Calculated properties

slab of Si(110) whose top-layer atoms are each capped with one H, etch step (*Si)(*SiH)Si(OH)2 + H2O(g) → (*Si)Si(OH)3 + *SiH2 (H2O breaking the Si-Si chain bond; once the site has reacted with 1 H2O), 1.25 nm² surface cell / transition-state theory on HSE06-D3(BJ)//r2SCAN+rVV10 with a CCSD(T) cluster correction (remark: r2SCAN+rVV10 missed its lab check on barriers) / log₁₀ of the barrier-crossing rate (s⁻¹ per free site) from the gas phase at 25 °C and 1 Torr -22.1 / log₁₀ of the barrier-crossing rate (s⁻¹ per free site) from the gas phase at 250 °C and 1 Torr -11.8 / log₁₀ of the barrier-crossing rate (s⁻¹ per free site) from the gas phase at 600 °C and 1 Torr -6.2 / log10(k/s⁻¹) for barrier crossing from the adsorbed state at 25 °C -18.0 / log10(k/s⁻¹) for barrier crossing from the adsorbed state at 250 °C -5.2 / log10(k/s⁻¹) for barrier crossing from the adsorbed state at 600 °C 1.6
hydroxylated α-cristobalite SiO2(101) (single silanols, 4.9 OH/nm²), band of the Si-O stretch of OH bonded to Si (the lower in wavenumber of 2 such; one mode per cell) at the reacting site after the step O-SiMe3* + SiH(NMe2)3 → O-SiH(NMe2)2* + SiMe3(NMe2) (earlier: SiMe3(NMe2) binds at O-H and loses NMe2 as HNMe2), cell area 1.6 nm² / DFT (PBEsol) (remark: not checked against measurements; the product may have lower forms; rough, from few k-points) / IR intensity per cell summed over both in-plane directions 170 km/mol
bare TiN(100) surface, adsorbed product of the step Zr(NEtMe)4 → Zr(NEtMe)3* + NEtMe*, coverage = 0.86/nm2 / r2SCAN on r2SCAN+rVV10 geometries (remark: the product may have lower forms) / Φ (with adsorbate) 2.18 eV
MoP [P-6m2], W migration by the interstitial mechanism / PBEsol on r2SCAN geometries (remark: not checked against measurements; a lower path may be missing) / E_m in the (001) plane 0.49 eV / upper bound on the barrier to 3D long-range migration, E_m 0.77 eV / solution energy at the highest saddle point, relative to bulk W 8.62 eV / migration barrier for purely interstitial diffusion, without occupying a host lattice site 0.45 eV